DFT results

monoclinic N2S3O2 [C2/c], at 2 GPa by PET-OMat-S+D3(BJ) (machine-learned potential) -> lowest optical phonon frequency at Γ (imaginary shown as negative) 50.59 cm^-1
tetragonal ordered Rb1.5K0.5Se [P-4m2] by DFT (r2SCAN) -> lowest optical phonon frequency at Γ (imaginary shown as negative) 52.63 cm^-1, direction-averaged lattice contribution to the thermal conductivity at 300 K 1.401 W/m-K, lattice thermal conductivity perpendicular to the c axis at 300 K 1.435 W/m-K, κph ∥ c at 300 K 1.331 W/m-K, average lattice thermal conductivity of the isotopically pure crystal at 300 K 1.405 W/m-K
rhombohedral Hg4BeS4Se [R3m] by MACE-MPA-0 (machine-learned potential) -> lowest optical phonon frequency at Γ (imaginary shown as negative) 19.79 cm^-1
orthorhombic CaB2S4 [Cccm] by DFT-PBEsol -> lowest optical phonon frequency at Γ (imaginary shown as negative) 90.00 cm^-1, average high-frequency dielectric constant 5.584, static refractive index n(0) averaged over directions 2.363
rhombohedral Ir4Cu3 [R3], at 20 GPa by CHGNet 0.3.0 (machine-learned potential) -> lowest optical phonon frequency at Γ (imaginary shown as negative) 28.25 cm^-1
tetragonal Pb3GeSe4 [P4/mmm] by DFT (r2SCAN) -> lowest optical phonon frequency at Γ (imaginary shown as negative) -132.1 cm^-1
orthorhombic BiMoN3 [Cmcm], -3% biaxial strain in the (001) plane, other dimensions held by DFT-PBEsol -> lowest optical phonon frequency at Γ (imaginary shown as negative) 24.99 cm^-1
Al5As2Sb3 [Imm2] by PET-OMAD-S (machine-learned potential) -> lowest optical phonon frequency at Γ (imaginary shown as negative) 57.01 cm^-1, direction-averaged lattice contribution to the thermal conductivity at 300 K 26.78 W/m-K, average lattice thermal conductivity of the isotopically pure crystal at 300 K 27.15 W/m-K